Computed values

Compound & Symmetry & Case & Theory & Remark & Result & experiment \\
\hline
WMoSeTe3 & P3m1 & Cl-for-Se substitution, 1/4 substitution & optB88-vdW & doubtful: it includes the strain energy of another functional's geometry & substitution energy 0.4 eV & - \\
ZrPt3Si4 & Pm & at a (001) biaxial strain of -3%, indices referred to the ordered structure's axes & PBEsol & - & density of electronic states g(E) within roughly 0.4 eV on either side of the Fermi level 0.479 states/eV per atom & - \\
Sn5ZnO6 & Pmm2 & - & vdW-DF & - & conduction-band effective mass 0.44 m_0 & - \\
NbW3S7Se & P3m1 & neutral S vacancy (site 7 of 7), cell size N_atoms = 36 & GFN1-xTB (tight binding) & doubtful: the average over energy may be far from the value at the Fermi level itself, and can even change the other way & density of electronic states g(E) within roughly 0.4 eV on either side of the Fermi level 0.282 states/eV per atom & - \\
L10 NiFe & P4/mmm & (110) surface, d_slab = 5.3 Å & RPBE & - & workfunction 4.1 eV & - \\
MgZn2Si3N6 & P31m & - & PBEsol & doubtful: it includes the strain energy of another functional's geometry & mixing energy relative to ZnSiN2 and MgSiN2 in the P3m1 structure -7.826 meV/atom & - \\
SbVSe4 & P-6m2 & Ti substituting for V, 1 in 4 & PBE+D3(BJ) & - & substitution energy -1.1 eV & - \\
rhombohedral Sb2Se3 & - & 2D form, 2-layer stack & r²SCAN+D4 & - & EA 4.9 eV & Sb2Se3 (Pnma): electron affinity 4.15 eV \\